Simulation summary

r2SCAN molecular dynamics gives the recoil ejection of Cl from the surface of (110)-oriented aluminum with 1.1 × 10¹⁴ chlorine atoms/cm² added to its bare surface (kick along the outward normal to the Cl atom, which has 1 Cl-Al bond to the surface and is outermost, 0.90 nm² cell at 0 K, one trajectory after a recoil of 4.867 eV) (remark: the fragment may still share charge with the slab where its flight was stopped) a rise in potential energy 111.29 fs into the simulation of 3.97 eV.
r2SCAN molecular dynamics gives the recoil ejection of HfS from the surface of rearranged form of bare monoclinic HfO2(001), then modified (O replaced by S: 11.4 per nm²) (kick along the outward normal to the group HfS as a whole with ligands that it shared with its neighbours, which has 2 Hf-O, 4 Hf-S and 2 S-Hf bonds to the surface and whose Hf lies 1.36 Å below the highest atom, 1.06 nm² cell at 0 K, one trajectory after a recoil of 19.54 eV) a rise in potential energy 13.79 fs into the simulation of 1.83 eV, a rise in potential energy 25.1 fs into the simulation of 3.46 eV, a rise in potential energy 39.41 fs into the simulation of 4.62 eV, a rise in potential energy 54.77 fs into the simulation of 6.13 eV, a rise in potential energy 70.55 fs into the simulation of 7.45 eV and a rise in potential energy 86.11 fs into the simulation of 8.86 eV.
r2SCAN molecular dynamics gives the recoil ejection of HCl from the surface of OH-terminated a-SiO2, reconstructed, then dosed with HCl at 0.7 nm⁻² (kick along the outward normal to the group HCl as a whole, which has no covalent bonds to the surface and whose Cl lies 0.22 Å below the highest atom, 1.45 nm² cell at 0 K, one trajectory after a recoil of 0.5007 eV) (remark: a learned potential made the glass) a rise in potential energy 31.3 fs into the simulation of 0.02 eV, a rise in potential energy 64.3 fs into the simulation of 0.07 eV, a rise in potential energy 100.3 fs into the simulation of 0.15 eV, a rise in potential energy 142.3 fs into the simulation of 0.23 eV and a rise in potential energy 191.8 fs into the simulation of 0.29 eV.
r2SCAN molecular dynamics predicts that one impact of a neutral 5 eV H atom on bare amorphous Al2O3 (incident along the normal, on a line that passes 0.79 Å from O 0.6 Å below the top and 0.88 Å from Al 1.2 Å below the top, slab at 0 K, depths below the host's highest atom, negative above it) (remark: one trajectory, not a mean; a learned potential made the glass) has a rise in potential energy 0.3 fs into the simulation of -0.03 eV, a rise in potential energy 2.3 fs into the simulation of -0.04 eV, a rise in potential energy 4.3 fs into the simulation of 0.11 eV, a rise in potential energy 6.4 fs into the simulation of 0.90 eV, a rise in potential energy 9.1 fs into the simulation of 4.17 eV and a rise in potential energy 10.1 fs into the simulation of 3.27 eV.